{"compound": "Ca₂HfZr₃Ir₄", "space_group": "C222", "method": "HSE06 hybrid DFT", "remark": "doubtful: it includes the strain energy of another functional's geometry", "mixing energy relative to CaHf₂Ir₂ and CaZr₂Ir₂ in the I4/mmm structure [meV per atom]": 0.719}